First-principles data

compound & symmetry & method & crystallographic density D_x [g/cm³] & mean NN distance [angstrom] & a-axis lattice constant [angstrom] & cell parameter along the b axis [angstrom] & unit cell dimension c [angstrom] & β (conventional cell) [°] \\
\hline
In2Al2Ga4As5N3 & Pm & r²SCAN & 5.391 & 2.142 & 6.260 & 3.729 & 12.92 & 90.11 \\